[PBEsol] AlPS4 (I-4): static dielectric constant = 8
[PBEsol] c-Si, at 3 GPa: static dielectric constant = 13; vs experiment: Si (Fd-3m) at ambient pressure: static permittivity 11.9 (bulk)